Simulation summary

Compound & System & Functional & Remark & N$_{contacts}$/A for O(film)–Ti(electrode) [per nm²] & Shortest distance from a film oxygen atom to an electrode titanium atom [Å] & Average O(film)–Ti(electrode) contact distance [Å] & N$_{contacts}$/A for Nb(film)–Ti(electrode) [per nm²] & Shortest distance from a film niobium atom to an electrode titanium atom [Å] & Average Nb(film)–Ti(electrode) contact distance [Å] \\
\hline
short-circuited TiN(111)/Pca2_1-Hf$_{0.5}$Zr$_{0.5}$O$_2$(001)/TiN(111) heterostructure with each electrode terminated by its Ti plane & 8 cation planes thick, ordered alloy, rock-salt TiN strained to fit the film, abrupt single-domain model, polarization counted from cubic fluorite, with Nb in place of all the outermost cations and 1/2 O added for each outermost cation at its top interface, polarized toward the top interface, at the interface that the polarization points toward & r2SCAN+rVV10 & not checked against measurements; the film reconstructed here & 30.3 & 1.97 & 2.13 & 25.2 & 2.58 & 3.18 \\